Simulation summary

When atomic Co adsorbed on Co/Si-terminated CoSi2(110) (supercell area of 1.21 nm²) is calculated with optB88-vdW//rev-vdW-DF2 (remark: not checked against measurements; the surface itself rearranges; lies above a mixture of thinner and denser layers in rev-vdW-DF2; may be far too high, as forms that rebuild the surface were set aside), the average formation energy per adsorbate at a coverage of 19.8 nm⁻², relative to bulk Co is 0.25 eV.

We ran rev-vdW-DF2 on CH3C on Rh(111) (supercell area of 1.01 nm²) and found that its integral formation energy per adsorbate at 1.0 nm⁻², CH4(g)/H2(g) references is 0.84 eV, its integral formation energy per adsorbate at 4.0 nm⁻², CH4(g)/H2(g) references is 0.89 eV, its integral formation energy per adsorbate at 5.0 nm⁻², CH4(g)/H2(g) references is 0.91 eV, its integral formation energy per adsorbate at 6.0 nm⁻², CH4(g)/H2(g) references is 0.92 eV, its integral formation energy per adsorbate at 7.0 nm⁻², CH4(g)/H2(g) references is 0.96 eV and its integral formation energy per adsorbate at 7.9 nm⁻², CH4(g)/H2(g) references is 1.01 eV.

When (CH3)3CN-covered Si-terminated tetragonal MoSi2(112) (supercell area of 1.24 nm²) is calculated with optB88-vdW//rev-vdW-DF2 (remark: not checked against measurements; the surface itself rearranges; a forced packing, past saturation), the average formation energy per adsorbate at a coverage of 4.8 nm⁻², relative to gas-phase CH4, NH3 and H2 is 2.98 eV.

We ran rev-vdW-DF2 on an adlayer of (CH3)3CN on Mo(111) (1.55 nm² cell) (remark: not checked against measurements) and found that its average formation energy per adsorbate at a coverage of 4.5 nm⁻², relative to gas-phase CH4, NH3 and H2 is 2.17 eV.

When an adlayer of atomic I on Ni(111) (0.85 nm² cell) is calculated with optB88-vdW//rev-vdW-DF2 (remark: not checked against measurements), the mean formation energy per adsorbate at 1.2 per nm², against I2(g) is -2.04 eV, the mean formation energy per adsorbate at 2.4 per nm², against I2(g) is -2.03 eV, the mean formation energy per adsorbate at 3.5 per nm², against I2(g) is -2.03 eV, the mean formation energy per adsorbate at 4.7 per nm², against I2(g) is -2.03 eV, the mean formation energy per adsorbate at 5.9 per nm², against I2(g) is -1.81 eV and the mean formation energy per adsorbate at 7.1 per nm², against I2(g) is -1.59 eV.

When an adlayer of atomic H on Si/Ti-terminated Ti5Si3(0001) (1.44 nm² cell) is calculated with rev-vdW-DF2 (remark: not checked against measurements), the mean formation energy per adsorbate at 2.1 per nm², against H2(g) is -1.36 eV, the mean formation energy per adsorbate at 4.2 per nm², against H2(g) is -0.97 eV, the mean formation energy per adsorbate at 14.6 per nm², against H2(g) is -0.48 eV and the mean formation energy per adsorbate at 23.6 per nm², against H2(g) is -0.23 eV.

We ran optB88-vdW//rev-vdW-DF2 on N(CH3)2/IrSi(011), Si-terminated (axes b < a < c) (supercell area of 1.57 nm²) (remark: not checked against measurements) and found that its average formation energy per adsorbate at a coverage of 0.6 nm⁻², relative to gas-phase CH4, NH3 and H2 is 0.67 eV, its average formation energy per adsorbate at a coverage of 1.3 nm⁻², relative to gas-phase CH4, NH3 and H2 is 0.67 eV, its average formation energy per adsorbate at a coverage of 1.9 nm⁻², relative to gas-phase CH4, NH3 and H2 is 0.64 eV, its average formation energy per adsorbate at a coverage of 2.5 nm⁻², relative to gas-phase CH4, NH3 and H2 is 0.63 eV, its average formation energy per adsorbate at a coverage of 3.2 nm⁻², relative to gas-phase CH4, NH3 and H2 is 0.64 eV and its average formation energy per adsorbate at a coverage of 3.8 nm⁻², relative to gas-phase CH4, NH3 and H2 is 0.66 eV.

We ran rev-vdW-DF2 on OH on IrAl(110) with mixed Al/Ir termination (supercell area of 1.02 nm²) (remark: not checked against measurements; lies above a mixture of thinner and denser layers in rev-vdW-DF2) and found that its integral formation energy per adsorbate at 5.9 nm⁻², H2O(g)/H2(g) references is -0.60 eV and its integral formation energy per adsorbate at 7.8 nm⁻², H2O(g)/H2(g) references is -0.63 eV.

When an acetylacetonate adlayer on the Al/Co-terminated CoAl(110) slab (0.91 nm² cell, acac: acetylacetonate) is calculated with rev-vdW-DF2 (remark: not checked against measurements; a forced packing, past saturation), the average formation energy per adsorbate at a coverage of 4.4 nm⁻², relative to gas-phase CH4, H2O and H2 is 4.62 eV.

When the SiH* adlayer on Si-terminated ZrSi2(021) (cell axes c < a < b) (supercell area of 0.92 nm²) is calculated with rev-vdW-DF2 (remark: not checked against measurements; the surface itself rearranges), the integral formation energy per adsorbate at 13.1 nm⁻², SiH4(g)/H2(g) references is -0.27 eV and the integral formation energy per adsorbate at 14.2 nm⁻², SiH4(g)/H2(g) references is -0.15 eV.

When an adlayer of atomic F on Si-terminated Mo3Si(110) (1.35 nm² cell) is calculated with optB88-vdW//rev-vdW-DF2 (remark: not checked against measurements; the surface itself rearranges; at best metastable in rev-vdW-DF2; may be far too high, as forms that rebuild the surface were set aside), the mean formation energy per adsorbate at 20.0 per nm², against F2(g) is -3.56 eV.

When an adlayer of atomic H on Al-terminated Al3Ta(110) (1.4 nm² cell) is calculated with optB88-vdW//rev-vdW-DF2 (remark: not checked against measurements; the surface itself rearranges), the mean formation energy per adsorbate at 15.1 per nm², against H2(g) is -0.12 eV, the mean formation energy per adsorbate at 17.2 per nm², against H2(g) is -0.11 eV and the mean formation energy per adsorbate at 23.7 per nm², against H2(g) is -0.03 eV.